compound	case	theory	remark	quadrupole coupling C_Q of ¹⁷O [MHz]
non-crystalline In-Ga oxide of metal composition In:Ga = 1:2	O atom (bonded to 2 In and 1 Ga; 2.89 Å from the defect) at an O vacancy holding one H (charge +1; as H on metal; the missing O was bonded to 1 In and 2 Ga; nearest metals Ga at 1.9 Å, In at 2.2 Å, Ga at 2.3 Å, Ga at 3.1 Å and Ga at 3.7 Å)	HSE06 on r²SCAN geometries	such values missed their lab check; a learned potential made the glass	6.58
a-In–Ga–Zn–O with cation ratio In:Ga:Zn = 3:1:1	O atom (bonded to 3 In and 1 Zn; 3.34 Å from the defect) at an O vacancy (charge 0; the missing O was bonded to 2 In and 2 Zn; nearest metals Zn at 1.6 Å, Zn at 1.8 Å, In at 1.8 Å, In at 2.5 Å and Zn at 3.7 Å)	LAK on r²SCAN geometries	such values missed their lab check; a learned potential made the glass; the sign means little, as η is near 1	1.44
amorphous In-Zn oxide (In:Zn = 5:1)	O atom (bonded to 4 In at 2.11 to 2.33 Å), defect-free, quenched sample 6	HSE06 on r²SCAN geometries	such values missed their lab check; a learned potential made the glass	2.55
non-crystalline In-Zn oxide of metal composition In:Zn = 2:1	O atom (bonded to 2 In and 2 Zn; 2.89 Å from the defect) at an O vacancy holding one H (charge -1; as H on metal; the missing O was bonded to 2 In and 1 Zn; nearest metals In at 1.4 Å, In at 2.0 Å, Zn at 3.1 Å, Zn at 3.2 Å and In at 3.7 Å)	LAK on r²SCAN geometries	such values missed their lab check; a learned potential made the glass; metals trap two of the electrons, and in HSE06 such forms are almost never as stable as charge +1; includes a lasting rearrangement of the glass	2.21